r2SCAN run on Y-Sc-Pt-Zn compound YScPt4Zn6 [#71] finished: mean distance from Y to its 6 nearest neighbours = 3.031 Å
r2SCAN run on Y3LuB4 (yttrium lutetium boride) [#8] finished: mean distance from Y to its 6 nearest neighbours = 2.686 Å, mean distance from Lu to its 6 nearest neighbours = 2.628 Å